DFT results

[HSE06 (relaxed in HSE06)] interstitial H in amorphous In-Ga-Zn oxide (In:Ga:Zn = 2:3:1), 174-atom sample no. 6, Fermi level at the conduction band minimum, against ½H2 (remark: a learned potential made the glass; not checked against measurements; includes a lasting rearrangement of the glass): most-stable-site formation energy (charge -1, OH plus two adjacent trapped electrons) = -0.63 eV
[r2SCAN ΔSCF on r2SCAN+rVV10 geometries] bare Ge(100) slab with p(2×2) dimer buckling, Cl atom (in Cl2HSi; bonded to Si; one of 2 alike) of reacted SiHCl3 (split into Cl2HSi (on Ge) and Cl (on Ge)), coverage 0.78 per nm² (remark: its lab check passed, but had no case like this; other products may be lower): chlorine 2p3/2 ionisation energy referred to the adsorbate-free surface's vacuum level after calibration against a single measured line = 204.51 eV
[ωB97M-V//ωB97X-D3(BJ)] NH2⁻ + ScBr2 fragmentation channel in DEA to gaseous ScBr2(NH2) (remark: not checked against measurements): thermodynamic energy threshold E_thr at 0 K = 3.59 eV
[transition-state theory with Eckart tunneling on PW6B95-D3(BJ)//ωB97X-D3(BJ)] the gas-phase protolysis RuOF4 + N2H4 → RuO(NH2NH)F3 + HF (remark: the same calculation in ωB97M-V missed its lab check on rates; in ωB97M-V at 300 °C it's limited by collisions, so only an upper bound; overstated, as the saddle lies below the reactants): common logarithm of the high-pressure limiting rate coefficient in cm³ molecule⁻¹ s⁻¹ at 100 °C = -9.4, common logarithm of the high-pressure limiting rate coefficient in cm³ molecule⁻¹ s⁻¹ at 200 °C = -9.3, common logarithm of the high-pressure limiting rate coefficient in cm³ molecule⁻¹ s⁻¹ at 300 °C = -9.3, common logarithm of the high-pressure limiting rate coefficient in cm³ molecule⁻¹ s⁻¹ at 400 °C = -9.4
[rev-vdW-DF2] elementary step Ti(NH2)Cl2* → TiCl2* + NH2* on TiN(100) with mixed N/Ti termination (remark: this method puts whole depositions too far uphill): reaction energy with each species adsorbed separately = 1.16 eV
[scalar-relativistic r2SCAN] an isolated pair of neutral In and Te atoms, lowest electronic state found, spin-unrestricted: ⟨S²⟩ at 0.35 Å = 0.76, ⟨S²⟩ at 0.4 Å = 0.76, ⟨S²⟩ at 0.45 Å = 0.75, ⟨S²⟩ at 0.5 Å = 0.75, ⟨S²⟩ at 0.6 Å = 3.76, ⟨S²⟩ at 0.7 Å = 3.76
[unimolecular rate theory on ωB97M(2)//PBE0-D3(BJ)] gaseous Al(Me-amd)(C2H5)2, 10 Pa in 100 Pa of N2, Me-amd: N,N'-dimethylacetamidinate (remark: the same calculation in ωB97M-V missed its lab check on main-group rates): lg(k/s⁻¹) at 100 °C, total for one-step unimolecular decomposition = -16.8, lg(k/s⁻¹) at 200 °C, total for one-step unimolecular decomposition = -10.5, lg(k/s⁻¹) at 300 °C, total for one-step unimolecular decomposition = -6.3, lg(k/s⁻¹) at 400 °C, total for one-step unimolecular decomposition = -3.4, temperature at which the total single-step unimolecular decomposition rate constant reaches 0.01 s⁻¹ = 460 °C
[transition-state theory on HSE06-D3(BJ) on r2SCAN+rVV10 geometries] one Ne atom on free-standing monolayer h-BN with a four-atom hole (one N and its three neighbours) whose 6 rim atoms each carry one H (remark: not checked against measurements; rough, by a factor of ten or more; no tunnelling): common logarithm of the passage rate in s⁻¹ through one opening from gas at 1 bar and 25 °C = -3.6, common logarithm of the passage rate in s⁻¹ through one opening from gas at 1 bar and 400 °C = 2.0
[r2SCAN+rVV10] wz-BeO with a cation-site Mg concentration of 41.7%, stress-free, one quasi-random Be28Mg20O48 cell: mean in-plane Born effective charge of Be (plane normal to c) = 1.82 e, Z*33(Be), mean, with axis 3 along c = 1.85 e, mean in-plane Born effective charge of Mg (plane normal to c) = 1.87 e, Z*33(Mg), mean, with axis 3 along c = 2.01 e, mean in-plane Born effective charge of O (plane normal to c) = -1.84 e, Z*33(O), mean, with axis 3 along c = -1.92 e
[r2SCAN + Boltzmann transport with a constant mean free path] intermetallic La2NiGa10 in #139, r2SCAN structure (remark: this method missed its lab check; a component's sign depends on the scattering that is assumed; the bands' parts of the mean Hall coefficient nearly cancel, so unequal scattering could change even its sign; so anisotropic that a polycrystal's value can lie far from the mean): ordinary RH at 295 K (H ∥ a, low-field limit, negative if electron-like) = 15.9 ×10⁻¹⁰ m³/C, RH (ordinary, B → 0, B ∥ c, T = 295 K, negative if electron-like) = -0.473 ×10⁻¹⁰ m³/C, directionally averaged low-field Hall coefficient R0 at T = 295 K = 10.5 ×10⁻¹⁰ m³/C
[r2SCAN molecular dynamics] magnesium oxide MgO in #225, O knock-on, bonded to 6 Mg, 184-atom cell at 0 K, kicked along [-0.73 -0.14 -1], 37° from pointing at a bonded neighbour, on a line that passes 0.6 Å from the O atom 2.9 Å ahead (remark: not checked against measurements): stored defect energy after relaxation (27.1 eV PKA) = 10.04 eV, stored defect energy after relaxation (29.7 eV PKA) = 10.06 eV
[rev-vdW-DF2] SiHI2* → SiHI* + I* on the Si-terminated CoSi2(111) surface: transition-state I–Si bond length for the bond being broken = 2.77 Å, ν‡ (magnitude of the imaginary frequency, fixed slab) = 26 cm^-1, total net Bader charge of the adsorbed species in the TS geometry = -0.04 e, zero-point energy contribution to the forward activation barrier = -0.01 eV
[ωB97M-V//PBE0-D3(BJ)] gaseous MoHCl3: broken-symmetry (BS) singlet energy referenced to the triplet = 35.6 kJ mol⁻¹
[HSE06 ΔSCF on r2SCAN geometries] indium zinc oxide (amorphous, 1 In per 5 Zn), Zn atom (neighbours O at 1.94, 1.98, 2.05, 2.16 and 2.41 Å; nearest metal Zn at 2.81 Å), defect-free, quenched sample 2 (remark: not checked against measurements; a learned potential made the glass): XPS chemical shift ΔEb of the Zn 2p level relative to its mean in the defect-free film = 0.16 eV
[HSE06-D3(BJ)//r2SCAN+rVV10] β-Si3N4(0001) with 6.0 NH2 and 6.0 NH per nm², reaction N-H* + N-SiH3* → (N)2SiH2* + H2 (later ligand exchange; following N-H* + SiH3(NiPr2) → N-SiH3* + HNiPr2; the grafted Si is bonded to one NH of the surface), 1.50 nm² cell (remark: not checked against measurements): energy change of reaction, final state = separated products = 0.08 eV, energy change of reaction up to the adsorbed products = 0.00 eV, energy cost of desorbing the gaseous product from the surface = 0.08 eV
[HSE06 on r2SCAN geometries] InP in F-43m, in shear on (111) along [-1-12], other stresses relaxed (remark: the same calculation in r2SCAN missed its lab check; in r2SCAN an instability sets in before the peak): ideal shear strength τ_max (estimated at the strain where the r2SCAN stress peaks) = 9.38 GPa